Computed values

r2SCAN+rVV10 gives calcium lead cadmium chloride (Ca₂PbCdCl₈) (P2/m) a principal EFG component Vzz at the Ca site of -0.77 ×10²¹ V/m², a Ca-site field-gradient asymmetry parameter of 0.94, a magnitude of e²qQ/h at the Ca site of 0.759 MHz, a Ca NQR frequency ν_NQR (highest line) of 0.147 MHz, a principal EFG component Vzz at the Pb site of 7.47 ×10²¹ V/m² and a Pb-site field-gradient asymmetry parameter of 0.63.
r2SCAN+U gives nickel gallium chromium oxide (NiGaCrO₄) (Imma) a principal EFG component Vzz at the Ni site of 2.66 ×10²¹ V/m², a Ni-site field-gradient asymmetry parameter of 0.04, a magnitude of e²qQ/h at the Ni site of 10.4 MHz, a Ni NQR frequency ν_NQR (highest line) of 5.22 MHz, a principal EFG component Vzz at the Ga site of 1.56 ×10²¹ V/m² and a Ga-site field-gradient asymmetry parameter of 0.84.
r2SCAN+rVV10 gives C7H8BrNO2 (P21/c) a principal EFG component Vzz at the N site of 2.74 ×10²¹ V/m², a N-site field-gradient asymmetry parameter of 0.48, a magnitude of e²qQ/h at the N site of 1.35 MHz, a N NQR frequency ν_NQR (highest line) of 1.18 MHz, a principal EFG component Vzz at the Br site of -4.98 ×10²¹ V/m² and a Br-site field-gradient asymmetry parameter of 0.40.
r²SCAN gives Ba2Pt6GeAs (R-3m) a principal EFG component Vzz at the Ba site of -7.23 ×10²¹ V/m², a Ba-site field-gradient asymmetry parameter of 0.00, a magnitude of e²qQ/h at the Ba site of 41.2 MHz, a Ba NQR frequency ν_NQR (highest line) of 20.6 MHz, a principal EFG component Vzz at the Ge site of -9.83 ×10²¹ V/m² and a Ge-site field-gradient asymmetry parameter of 0.00.
r²SCAN gives ZrRuAl (Pnma) a principal EFG component Vzz at the Zr site of 3.62 ×10²¹ V/m², a Zr-site field-gradient asymmetry parameter of 0.78, a magnitude of e²qQ/h at the Zr site of 15.4 MHz, a Zr NQR frequency ν_NQR (highest line) of 4.23 MHz, a principal EFG component Vzz at the Ru site of 9.12 ×10²¹ V/m² and a Ru-site field-gradient asymmetry parameter of 0.58.
r²SCAN gives intermetallic Y₂Ir₂Al (C2/c) a principal EFG component Vzz at the Y site of 8.02 ×10²¹ V/m², an Y-site field-gradient asymmetry parameter of 0.93, a principal EFG component Vzz at the Al site of -3.01 ×10²¹ V/m², an Al-site field-gradient asymmetry parameter of 0.42, a magnitude of e²qQ/h at the Al site of 10.7 MHz and an Al NQR frequency ν_NQR (highest line) of 3.10 MHz.
r2SCAN+rVV10 predicts that cesium silver zinc chloride (CsAgZnCl₅) (C2/c) has a principal EFG component Vzz at the Cs site of 4.55 ×10²¹ V/m², a Cs-site field-gradient asymmetry parameter of 0.13, a magnitude of e²qQ/h at the Cs site of 0.378 MHz, a Cs NQR frequency ν_NQR (highest line) of 0.081 MHz, a principal EFG component Vzz at the Ag site of -5.53 ×10²¹ V/m² and an Ag-site field-gradient asymmetry parameter of 0.49.
r²SCAN predicts that intermetallic HfTaMo (I4mm) has a principal EFG component Vzz at the Hf site of -11.4 ×10²¹ V/m², a Hf-site field-gradient asymmetry parameter of 0.00, a magnitude of e²qQ/h at the Hf site of 926 MHz, a Hf NQR frequency ν_NQR (highest line) of 198 MHz, a principal EFG component Vzz at the Ta site of 11.2 ×10²¹ V/m² and a Ta-site field-gradient asymmetry parameter of 0.00.
r2SCAN+rVV10 gives C₁₀H₇N₃O (P1̄) a principal EFG component Vzz at the O site of 14.2 ×10²¹ V/m², an O-site field-gradient asymmetry parameter of 0.30, a magnitude of e²qQ/h at the O site of 8.78 MHz and an O NQR frequency ν_NQR (highest line) of 2.59 MHz.
r²SCAN gives ordered Au₇In₀.₅Al₀.₅ (Amm2) a principal EFG component Vzz at the In site of -0.80 ×10²¹ V/m², an In-site field-gradient asymmetry parameter of 0.78, a magnitude of e²qQ/h at the In site of 14.9 MHz, an In NQR frequency ν_NQR (highest line) of 2.35 MHz, a principal EFG component Vzz at the Al site of -1.28 ×10²¹ V/m² and an Al-site field-gradient asymmetry parameter of 0.96.
r²SCAN predicts that ordered Hf₀.₅Ti₀.₅O₂ (P2/c) has a principal EFG component Vzz at the Hf site of -17.0 ×10²¹ V/m², a Hf-site field-gradient asymmetry parameter of 0.43, a magnitude of e²qQ/h at the Hf site of 1384 MHz, a Hf NQR frequency ν_NQR (highest line) of 291 MHz, a principal EFG component Vzz at the Ti site of -6.35 ×10²¹ V/m² and a Ti-site field-gradient asymmetry parameter of 0.26.
r2SCAN+U gives CaCu₃Fe₂Sb₂O₁₂ (Pn3̄) a principal EFG component Vzz at the Ca site of 0.00 ×10²¹ V/m², a principal EFG component Vzz at the Cu site of -9.75 ×10²¹ V/m², a Cu-site field-gradient asymmetry parameter of 0.22, a magnitude of e²qQ/h at the Cu site of 51.9 MHz, a Cu NQR frequency ν_NQR (highest line) of 26.1 MHz and a principal EFG component Vzz at the Fe site of -0.66 ×10²¹ V/m².
r²SCAN gives yttrium tin germanide (Y₂SnGe₂) (P4/mbm) a principal EFG component Vzz at the Y site of 5.69 ×10²¹ V/m², an Y-site field-gradient asymmetry parameter of 0.36, a principal EFG component Vzz at the Sn site of -19.1 ×10²¹ V/m², a Sn-site field-gradient asymmetry parameter of 0.00, a principal EFG component Vzz at the Ge site of -10.9 ×10²¹ V/m² and a Ge-site field-gradient asymmetry parameter of 0.04.
r2SCAN+rVV10 gives K₂PtTeS (Imm2) a principal EFG component Vzz at the K site of 1.05 ×10²¹ V/m², a K-site field-gradient asymmetry parameter of 0.74, a magnitude of e²qQ/h at the K site of 1.54 MHz, a K NQR frequency ν_NQR (highest line) of 0.836 MHz, a principal EFG component Vzz at the Te site of -35.0 ×10²¹ V/m² and a Te-site field-gradient asymmetry parameter of 0.33.
r²SCAN gives intermetallic Sr₃Ag₄Al₄ (I4̄3m) a principal EFG component Vzz at the Sr site of -6.51 ×10²¹ V/m², a Sr-site field-gradient asymmetry parameter of 0.00, a magnitude of e²qQ/h at the Sr site of 48.0 MHz, a Sr NQR frequency ν_NQR (highest line) of 8.00 MHz, a principal EFG component Vzz at the Ag site of -7.47 ×10²¹ V/m² and an Ag-site field-gradient asymmetry parameter of 0.00.
r2SCAN+U predicts that SrFePoO₆ (C2) has a principal EFG component Vzz at the Sr site of -3.81 ×10²¹ V/m², a Sr-site field-gradient asymmetry parameter of 0.46, a magnitude of e²qQ/h at the Sr site of 28.1 MHz, a Sr NQR frequency ν_NQR (highest line) of 4.60 MHz, a principal EFG component Vzz at the Fe site of 0.51 ×10²¹ V/m² and a Fe-site field-gradient asymmetry parameter of 0.20.
r²SCAN gives rhodium gallium silicide (Rh₄GaSi₃) (R3) a principal EFG component Vzz at the Ga site of -4.65 ×10²¹ V/m², a Ga-site field-gradient asymmetry parameter of 0.00, a magnitude of e²qQ/h at the Ga site of 19.2 MHz, a Ga NQR frequency ν_NQR (highest line) of 9.60 MHz, a principal EFG component Vzz at the Si site of -2.80 ×10²¹ V/m² and a Si-site field-gradient asymmetry parameter of 0.04.
r²SCAN predicts that W₃Al₂GeSi₃ (C2) has a principal EFG component Vzz at the Al site of -1.68 ×10²¹ V/m², an Al-site field-gradient asymmetry parameter of 0.27, a magnitude of e²qQ/h at the Al site of 5.95 MHz, an Al NQR frequency ν_NQR (highest line) of 1.76 MHz, a principal EFG component Vzz at the Ge site of -8.15 ×10²¹ V/m² and a Ge-site field-gradient asymmetry parameter of 0.47.
r2SCAN+rVV10 predicts that C₆O₂F₄ (P2₁/c) has a principal EFG component Vzz at the O site of -18.6 ×10²¹ V/m², an O-site field-gradient asymmetry parameter of 0.29, a magnitude of e²qQ/h at the O site of 11.5 MHz and an O NQR frequency ν_NQR (highest line) of 3.39 MHz.
r²SCAN gives RbCr(SeO₄)₂ (P3̄) a principal EFG component Vzz at the Rb site of 4.56 ×10²¹ V/m², a Rb-site field-gradient asymmetry parameter of 0.00, a magnitude of e²qQ/h at the Rb site of 14.7 MHz, a Rb NQR frequency ν_NQR (highest line) of 7.35 MHz, a principal EFG component Vzz at the Cr site of -1.16 ×10²¹ V/m² and a Cr-site field-gradient asymmetry parameter of 0.03.
r²SCAN gives hafnium palladium antimonide (HfPd₆Sb) (P4/mmm) a principal EFG component Vzz at the Hf site of -10.6 ×10²¹ V/m², a Hf-site field-gradient asymmetry parameter of 0.00, a magnitude of e²qQ/h at the Hf site of 860 MHz, a Hf NQR frequency ν_NQR (highest line) of 184 MHz, a principal EFG component Vzz at the Sb site of 3.12 ×10²¹ V/m² and a Sb-site field-gradient asymmetry parameter of 0.00.
r²SCAN predicts that strontium palladium gallium silicide (Sr₂Pd₃Ga₄Si) (P4̄m2) has a principal EFG component Vzz at the Sr site of 2.74 ×10²¹ V/m², a Sr-site field-gradient asymmetry parameter of 0.68, a magnitude of e²qQ/h at the Sr site of 20.2 MHz, a Sr NQR frequency ν_NQR (highest line) of 3.24 MHz, a principal EFG component Vzz at the Si site of -3.58 ×10²¹ V/m² and a Si-site field-gradient asymmetry parameter of 0.00.
r2SCAN+rVV10 predicts that Cs2GeI2Cl4 (I4/mmm) has a principal EFG component Vzz at the Cl site of 19.2 ×10²¹ V/m², a Cl-site field-gradient asymmetry parameter of 0.08, a magnitude of e²qQ/h at the Cl site of 37.9 MHz and a Cl NQR frequency ν_NQR (highest line) of 18.9 MHz.
r²SCAN predicts that ThOsH6 (R-3m) has a principal EFG component Vzz at the Th site of 14.5 ×10²¹ V/m², a Th-site field-gradient asymmetry parameter of 0.00, a magnitude of e²qQ/h at the Th site of 1090 MHz, a Th NQR frequency ν_NQR (highest line) of 327 MHz, a principal EFG component Vzz at the H site of 1.11 ×10²¹ V/m² and a H-site field-gradient asymmetry parameter of 0.37.
r²SCAN gives olivine LiInGeO₄ a principal EFG component Vzz at the Li site of 0.099 ×10²¹ V/m², a Li-site field-gradient asymmetry parameter of 0.99, a magnitude of e²qQ/h at the Li site of 0.095 MHz, a Li NQR frequency ν_NQR (highest line) of 0.055 MHz, a principal EFG component Vzz at the In site of 5.97 ×10²¹ V/m² and an In-site field-gradient asymmetry parameter of 0.69.
r²SCAN gives intermetallic Ti₁₀CuSn₇ (P3̄1m) a principal EFG component Vzz at the Cu site of -0.81 ×10²¹ V/m², a Cu-site field-gradient asymmetry parameter of 0.00, a magnitude of e²qQ/h at the Cu site of 4.33 MHz and a Cu NQR frequency ν_NQR (highest line) of 2.16 MHz.
r²SCAN gives CaMgGa6 (Pmm2) a principal EFG component Vzz at the Ca site of -0.86 ×10²¹ V/m², a Ca-site field-gradient asymmetry parameter of 0.68, a magnitude of e²qQ/h at the Ca site of 0.846 MHz, a Ca NQR frequency ν_NQR (highest line) of 0.172 MHz, a principal EFG component Vzz at the Mg site of 0.30 ×10²¹ V/m² and a Mg-site field-gradient asymmetry parameter of 0.05.
r²SCAN gives CdZn(SCN)₄ (I4̄) a principal EFG component Vzz at the C site of -3.18 ×10²¹ V/m², a C-site field-gradient asymmetry parameter of 0.03, a principal EFG component Vzz at the N site of -2.55 ×10²¹ V/m², a N-site field-gradient asymmetry parameter of 0.64, a magnitude of e²qQ/h at the N site of 1.26 MHz and a N NQR frequency ν_NQR (highest line) of 1.14 MHz.
r²SCAN gives silver copper gallium fluoride (Ag₂CuGaF₆) (P2₁/c) a principal EFG component Vzz at the Ga site of -1.51 ×10²¹ V/m², a Ga-site field-gradient asymmetry parameter of 0.30, a magnitude of e²qQ/h at the Ga site of 6.24 MHz and a Ga NQR frequency ν_NQR (highest line) of 3.17 MHz.
r²SCAN predicts that OsAsTe (P2₁/c) has a principal EFG component Vzz at the As site of 18.2 ×10²¹ V/m², an As-site field-gradient asymmetry parameter of 0.99, a magnitude of e²qQ/h at the As site of 137 MHz, an As NQR frequency ν_NQR (highest line) of 78.6 MHz, a principal EFG component Vzz at the Te site of 11.4 ×10²¹ V/m² and a Te-site field-gradient asymmetry parameter of 0.40.
r2SCAN+U predicts that maricite-type NaFePO₄ has a principal EFG component Vzz at the P site of -1.16 ×10²¹ V/m² and a P-site field-gradient asymmetry parameter of 0.73.
r²SCAN predicts that nickel ruthenium indium carbide (Ni₂RuInC) (P4/mmm) has a principal EFG component Vzz at the C site of -1.16 ×10²¹ V/m² and a C-site field-gradient asymmetry parameter of 0.00.